First-principles data

Formula  Case  Functional  Remark  Result
nitrogen solute at the Σ3[1-10](111) symmetrical tilt grain boundary in body-centered cubic molybdenum  0.69 nm² per solute atom  r²SCAN  this method missed its lab check  segregation energy from an interstitial site in bulk Mo (negative if bound) (most stable site) -2.46 eV
H at the coincidence interface of Mo(110) with O-terminated α-quartz SiO2(0001)  most stable interstitial site, one solute atom per 1.19 nm², matched at 17:6 surface cells, rotated by 4.7°, SiO2 strained by -0.9% and -4.3%  r²SCAN  not checked against measurements; an idealized interface, with no sites tried inside the SiO2; the partner has distorted  segregation energy from an interstitial site in bulk Mo (negative if bound) -1.08 eV
nitrogen at the coincidence-lattice interface of molybdenum (110) with the titanium-terminated (111) face of TiN  0.98 nm² of interface per solute atom, surface cell ratio 14:13, relative rotation 0.8°, residual TiN strain 0.2% / -2.7%  r²SCAN  not checked against measurements; an idealized interface, with no sites tried inside the TiN  segregation energy from an interstitial site in bulk Mo (negative if bound) (most stable site) -2.86 eV
H at the Mo(110)/N-terminated wurtzite AlN(000-1) coincidence interface  0.84 nm² of interface per solute atom, surface cell ratio 6:5, relative rotation 19.5°, residual AlN strain 1.4% / -0.6%  r²SCAN  not checked against measurements; an idealized interface, with no sites tried inside the AlN  segregation energy from an interstitial site in bulk Mo (negative if bound) (most stable site) -0.57 eV
O at the coincidence interface of Mo(110) with Si-terminated 3C-SiC(111)  one solute atom per 0.84 nm², matched at 6:5 surface cells, rotated by 19.5°, SiC strained by 2.3% and 0.2%  RPBE  not checked against measurements; an idealized interface, with no sites tried inside the SiC  segregation energy from an interstitial site in bulk Mo (negative if bound) (most stable site) -2.17 eV
B at the Mo/TaN coincidence phase boundary, (110) plane of Mo against the Ta-terminated (0001) plane of WC-type TaN  1.05 nm² of interface per solute atom, surface cell ratio 15:14, relative rotation 0.4°, residual TaN strain 1.4% / -0.7%  RPBE  not checked against measurements; an idealized interface, with no sites tried inside the TaN  segregation energy from an interstitial site in bulk Mo (negative if bound) (most stable site) -1.79 eV
solute O at the Mo(110)/bcc-Ta(110) CSL heterointerface  most strongly binding interstitial site, one solute atom every 0.63 nm², supercell of 9:8 surface cells, 19.5° in-plane rotation, 1.1% and 1.1% strain on the Ta side  r²SCAN  not checked against measurements; an idealized interface, with no sites tried inside the Ta; an atom of the conductor has entered the other material  segregation energy from an interstitial site in bulk Mo (negative if bound) -2.62 eV